Calculated properties

Formula  Symmetry  Functional  me* [m₀]  experimental value
Nb3SeIBr3Cl3  P3m1  r²SCAN+rVV10  3.60  -
Ba4CaMo3O12  Immm  r²SCAN+U  1.10  -
lead metagermanate  Pm-3m  r²SCAN  0.18  -
CuMgAuO4  Imma  r²SCAN  1.50  -
Li2MnNpS4  P2/m  r²SCAN  7.40  -
K3NaAg2Sb2  Pm  r²SCAN+rVV10  0.36  -
Ruddlesden-Popper dibarium stannate  -  r²SCAN  0.41  -
Li2CdW2O8  P-1  r²SCAN  2.40  -
Bi2OSe2  Ibam  r²SCAN  0.33  -
C18H16N2O4  P-1  r²SCAN+rVV10  3.80  -
Na3AsSe4  I-43m  r²SCAN+rVV10  0.49  -
CsNaTeCl6  P312  r²SCAN+rVV10  2.70  -
RbTlS  P3m1  r²SCAN+rVV10  0.31  -
K2Dy4Cu4S9  C2/m  r²SCAN  0.68  -
PmGdV2O8  I-4m2  r²SCAN  1.20  -
GdH2Cl  R-3m  r²SCAN+rVV10  4.00  -
CsNpTe2  R-3m  r²SCAN+rVV10  0.44  -
Tl6MnBr8  Fm-3m  r²SCAN+U+rVV10  0.32  -
PbSCl  C2/m  r²SCAN+rVV10  0.75  -
K5CoO2Se  P4/mmm  r²SCAN+rVV10  0.93  -
C4H12Cl2PdS2  P21/c  r²SCAN+rVV10  2.10  -
TiF4  Pnma  r²SCAN+rVV10  9.30  -
Na2AgF6  P21/c  r²SCAN  47.00  -
Cs2NiPuO6  C2/m  r²SCAN+U  16.00  -
PbCl2-type barium bromochloride  Pnma  r²SCAN+rVV10  0.82  -
1T-titanium(IV) sulfide  -  r²SCAN+rVV10  0.65  electron mass 1.5 m_e (C6, single crystal, 9e+20 carriers per cm³, 298 K, n-type, Ti-rich)
Zn2CoAsO6  C2/c  r²SCAN+U  4.30  -
Sr2InMoO6  P21/c  r²SCAN+U  3.50  -
SnV3O9  Cc  r²SCAN+U  1.60  -
K3V(PO4)2  P-3m1  r²SCAN+U  5.00  -
CsGdPo2  R-3m  r²SCAN+rVV10  0.61  -
Cs6Au2BrCl3  C2/m  r²SCAN+rVV10  0.74  -